According to r²SCAN+D4, monoclinic TaTeSe (No. 12) has a modulus of elasticity in shear of 25 GPa and a modulus of elasticity of 62 GPa. At the r²SCAN level, the (001) surface of K2OsO4 (I4/mmm) shows a r2SCAN molecular adsorption energy of H₂ of -0.07 eV.